Computed values

Ge₂Ta₂O₉ (311̄) surface (C2/c, no. 15) by r²SCAN -> surface energy γ 0.98 J/m2
Na6(BO4)(BO3) (P21), (10-2) surface by r²SCAN -> surface energy γ 0.46 J/m2
NiPd4 (I4/m), (312) surface by r²SCAN -> surface energy γ 1.77 J/m2
BaV₂O₆ (barium metavanadate) (C222, no. 21), (001) surface by r²SCAN -> surface energy γ 0.56 J/m2